Simulation summary

Ba2UPuS6 in P21/c by r²SCAN+rVV10 → electron density of states mass 2.6 m_e, effective density of conduction states at 300 K 1.1e+20 per cm³, distance to the next conduction band of its spin 0.00 eV, distance to the conduction bottom of the other spin 0.68 eV, hole mass 6.9 m_e, hole density of states mass 2.5 m_e
CsAgMnTe2 in Cmme by r²SCAN+rVV10 → electron density of states mass 0.56 m_e, effective density of conduction states at 300 K 1.1e+19 per cm³, distance to the next conduction band of its spin 0.18 eV, hole mass 1.6 m_e, hole density of states mass 2.7 m_e, effective density of valence states at 300 K 1.1e+20 per cm³
ErTmO$_{2}$S in P3m1 by DFT-r2SCAN → electron density of states mass 1.1 m_e, effective density of conduction states at 300 K 2.7e+19 per cm³, distance to the next conduction band 2.31 eV, hole mass 1.0 m_e, hole density of states mass 2.9 m_e, effective density of valence states at 300 K 1.2e+20 per cm³
Cd2Sb2O7 in Fd-3m by DFT-r2SCAN → electron density of states mass 0.23 m_e, effective density of conduction states at 300 K 2.7e+18 per cm³, distance to the next conduction band 2.83 eV, hole mass 4.1 m_e, hole density of states mass 18 m_e, effective density of valence states at 300 K 2e+21 per cm³